monoclinic zinc diphosphide
functional: HSE06
calculated largest energy gap near the Fermi level: 1.437 eV
calculated energy separation between the highest filled and lowest empty states: 1.437 eV
measured: band gap 1.6 eV (black modification (type 2), single crystal, 2 K, from D exciton series, E perpendicular to c)

trigonal ZrTa3Al2C2 (zirconium tantalum aluminum carbide) (space group P3m1), neutral antisite Ta on the Al sublattice (TaAl) (next to 6 Al and 6 Ta), relative to the pure elements, supercell of 32 atoms
functional: r²SCAN+SOC
defect formation energy: 1.1 eV

monoclinic Hf4TaNb3N8 (hafnium tantalum niobium nitride) (space group Pm), Zr atom occupying a Hf lattice site (ZrHf) (site 3 of 4), site fraction 1/8
functional: r²SCAN+rVV10+SOC
electronic DOS in a window of about ±0.4 eV centered on the Fermi energy: 0.254 states/eV per atom

FeMn2S4 (space group Cm)
functional: r2SCAN
largest atomic spin magnetic moment: 3.862 μ_B

tetragonal K2TlVSe4 (potassium thallium vanadium selenide) (space group I-42m)
functional: r2SCAN
orientationally averaged effective hole mass (harmonic average): 0.999 mₑ

trigonal ZrCo2P2 (zirconium cobalt phosphide) (space group P-3m1), (11-20) surface plane, film 3.6 angstroms in thickness
functional: HSE06
electronic DOS in a window of about ±0.2 eV centered on the Fermi energy: 0.480 states/eV per atom

orthorhombic Ra2MgSb2 (radium magnesium antimonide) (space group Ibam), Ge atom occupying a Sb lattice site (GeSb), site fraction 1/12
functional: r²SCAN+rVV10
M_tot per cell: 1 μ_B
largest atomic spin magnetic moment: 0.331 μ_B

orthorhombic Cd3MgSeTe3 (space group Amm2), S atom occupying a Se lattice site (SSe), site fraction 1/4
functional: r²SCAN+D3(BJ)
substitutional energy: -0.1 eV

K3LaBr6 (space group R-3)
functional: HSE06
calculated largest energy gap near the Fermi level: 5.859 eV
calculated energy separation between the highest filled and lowest empty states: 5.859 eV

tetragonal MgRh4Al3 intermetallic (space group P4/mmm), neutral antisite Rh on the Al sublattice (RhAl) (site 2 of 3), 32-atom supercell
functional: PBEsol
electronic DOS in a window of about ±0.4 eV centered on the Fermi energy: 0.360 states/eV per atom

monoclinic Ru2GeSi (space group P2_1), (001) surface plane, film 9.5 angstroms in thickness
functional: LAK
remark: doubtful: it includes the strain energy of another functional's geometry
surface energy per unit area: 2.0 J/m^2

Hg3Zn5FeSe9 (space group Cm), close pair
functional: r2SCAN
calculated energy separation between the highest filled and lowest empty states: 0.050 eV

hexagonal BaGaGe (barium gallium germanide) (space group P6_3/mmc), La atom occupying a Ba lattice site (LaBa) (site 2 of 2), site fraction 1/12
functional: SOGGA11
electronic DOS in a window of about ±0.4 eV centered on the Fermi energy: 0.422 states/eV per atom

cubic BiRb3 (space group Fm-3m), (110) surface plane, film 6.3 angstroms in thickness
functional: HSE06
calculated band gap E_g: 0.3 eV

Chevrel-phase BiMo6Se8, W atom occupying a Mo lattice site (WMo), site fraction 1/12
functional: MS-PBEl
remark: doubtful: the cells may differ in a second way, such as a distortion that only some of them made, so their differences needn't come from the stated change
electronic DOS in a window of about ±0.4 eV centered on the Fermi energy: 0.377 states/eV per atom

tetragonal TiW2Re4 intermetallic (space group I4mm)
functional: r2SCAN
mean atomic volume: 15 Å³ per atom

RuN2 (space group Pnnm), C substituting for N, 25% C
functional: MS2
electronic DOS in a window of about ±0.4 eV centered on the Fermi energy: 0.377 states/eV per atom

hexagonal Sc3NiGa3Ge2 (scandium nickel gallium germanide) (space group P-62m)
functional: SevenNet-0 (machine-learned potential)
mean atomic volume: 17 Å³ per atom

tetragonal NpGe3 (neptunium germanide) (space group P4/mmm), neutral vacant Np site (VNp), 32-atom supercell
functional: HSE06
electronic DOS in a window of about ±0.4 eV centered on the Fermi energy: 0.402 states/eV per atom
spin polarisation in the vicinity of the Fermi level: 2.62 %
M_tot per cell: 3.977 μ_B
largest atomic spin magnetic moment: 3.460 μ_B

Ba2Sr2HfSnS8 (space group Pm)
functional: HSE06
mean atomic volume: 29 Å³ per atom

Co2ZrSi2 (space group I4/mmm), Mg substituting for Co, 1 in 10
functional: r2SCAN
electronic DOS in a window of about ±0.4 eV centered on the Fermi energy: 0.520 states/eV per atom

monoclinic NbV6Mo2 intermetallic (space group C2/m), (001) surface plane, film 8.7 angstroms in thickness
functional: GAM
remark: doubtful: it includes the strain energy of another functional's geometry
surface energy per unit area: 3.4 J/m^2

ZrSn2Se6 (zirconium tin selenide), isolated sheet
functional: HSE06
calculated largest energy gap near the Fermi level: 1.091 eV
calculated energy separation between the highest filled and lowest empty states: 1.091 eV

RuRh4Pt4 intermetallic, (100)-oriented slab, thickness t ≈ 8 Å (ordered-cell indices), Pd substitution at the outermost Pt sites
functional: HSE06
calculated band gap E_g: 0.0 eV